Calculated properties

Calculations on the (100) surface plane of orthorhombic Ir2Ti [Cmmm] (7.7 Å thick) with r²SCAN+rVV10 yield a work function of 4.86 eV.
With GAM, we obtain for monoclinic SnZnCs2Te2Se2 [C2] a hole mass (harmonic mean over directions) of 0.700 m_e and an energy of mixing from Cs2ZnSnTe4 and Cs2ZnSnSe4 in the I-42m structure of 12.29 meV/atom.
Calculations on the (110) surface plane of monoclinic Ga3AuRh [C2/m] (13.1 Å thick) with r2SCAN yield a work function of 4.61 eV.
With r2SCAN, we obtain for neutral antisite sulfur on the carbon sublattice in rhombohedral Sc8CN3S3 [R-3m] (cell size N_atoms = 60) a density of states within about 0.4 eV of the Fermi level of 0.342 states/eV per atom.